Calculations on WSi₂ in contact with Si(001), with H segregated at the interface with r2SCAN with HSE06 band edges (remark: this method failed its lab check) yield a φBn of 0.58 eV and a φBp of 0.54 eV.